Computed values

Crystal	Space group	Case	Method	ε(0)
Br2 Cl2 Li2 Zn1	Cmm2	-	DFT-r2SCAN	4.9
F1 In1 Mo1 O4	C2/m	ε = +3% along [001], all other strain components zero	DFT-PBEsol	6.1
Br1 H2 K3	P-3m1	-	DFT-PBEsol	7.4
Rb2AcYS4	P2/m	-	DFT-r2SCAN	11.8